GGA-PBEsol gives RuCo₃GeSi₃ in R3, rhombohedral (ε_biax = +1.5% in the (0001) plane, all other strains zero) a net magnetic moment of 0.11 μB/atom.